According to r2SCAN, LaBiFe2O6 [R32] has a volumetric mass density of 7.613 g/cm^3, a nearest-neighbor distance averaged over all atoms of 2.080 Å, a lattice parameter a of 5.603 Å, a c-axis lattice parameter of 13.37 Å, an average distance between La and its 9 nearest neighbours of 2.656 Å and an average distance between Bi and its 9 nearest neighbours of 2.633 Å.
According to r2SCAN, the (110) surface of Ta2MoCo [P4/mmm] (4.5 Å film) has an E_surf of 2.50 J/m^2.
According to r²SCAN+SOC, the (001) surface of Ti5Mo [P-1] (13.2 Å film) has an E_surf of 1.97 J/m^2.
According to TASK, the (010) surface of lithium azide (LiN3) [C2/m] (9.9 Å film) has an E_vac − E_VBM of 6.17 eV.
At the HSE06 level, a neutral Ar_i center in KCu2TaSe4 [Pm] (32-atom cell, from the pure elements) (remark: doubtful: it includes the strain energy of another functional's geometry) shows a defect formation enthalpy ΔHf of 1.16 eV.
According to r2SCAN, the (100) surface of InB4Sb5 [Imm2] (5.6 Å film) has a N(E) within ~0.2 eV of EF of 0.123 states/eV per atom.
At the PBEsol+DMFT level, Ti6CuTeSe [P-6] shows a highest long-lived on-site d-electron moment in the paramagnetic (PM) phase of 0.162 μB, a maximum short-time (τ = 0) d-shell moment of 1.672 μB and a quasiparticle mass enhancement factor m*/mb of 1.228.
At the r2SCAN level, a (001) thin film of Pd4Au3 (about 10 Å thick ({110} on the underlying cubic axes)) shows a workfunction of 4.74 eV.
At the GW (G₀W₀@HSE06) level, a neutral V_O center (site 3 of 4) in Na4TiO4 (sodium orthotitanate) [P-1] (36-atom cell) shows a calculated HOMO-LUMO gap of 3.436 eV.
At the r2SCAN level, a Zn_Al center (site 5 of 5) in Nb2MoAl9 [C2/m] (1 in 27) shows a lattice parameter a of 9.289 Å, a b lattice parameter of 3.854 Å, a c-axis lattice parameter of 11.35 Å, a mean dopant–neighbour distance over the 12 closest atoms of 2.811 Å and a volume change per atom of -0.240 %.
At the PBEsol level, the (110) surface of YSc2Al [P4mm] (4.7 Å film) shows a N(E) within ~0.2 eV of EF of 1.673 states/eV per atom.
At the PBEsol level, a neutral B interstitial in Ca3AuIn3Ge2 [P31m] (27-atom cell) shows a N(E) within ~0.4 eV of EF of 0.324 states/eV per atom.
At the HISS level, a neutral V_Cd center (site 3 of 7) in Cd7S2Te5 [R3m] (42-atom cell) (remark: doubtful: the moment doesn't fit the electron count, so bands are partly filled on this k-mesh) shows a calculated largest energy gap near the Fermi level of 0.811 eV, a calculated HOMO-LUMO gap of 0.000 eV, a cell spin magnetic moment of 0.703 μB and a maximum spin magnetic moment on a single atom of 0.134 μB.
According to r2SCAN, the (010) surface of ScInGa2N4 [C2/m] (6.3 Å film) has a nearest-neighbor distance averaged over all atoms of 1.996 Å, a film thickness t from the outermost nuclear positions of 5.129 Å and a min. internuclear distance of 1.927 Å.
According to LDA+U, a Mn_Li center in Li2O (lithium oxide) [Fm-3m] (1 in 32) (remark: doubtful) has a cell spin magnetic moment of 4.033 μB.
According to r2SCAN, Sb substituting for Sn in HfCuSn [I4/mmm] (1 in 10) has a lattice parameter a of 4.010 Å, a c-axis lattice parameter of 13.93 Å, a mean dopant–neighbour distance over the 9 closest atoms of 2.800 Å and a volume change per atom of -0.066 %.